crystal, space group, functional, calculated DD-RSH-CAM band gap [eV]
ZnSnN2, Pmc21, DD-RSH-CAM, 1.41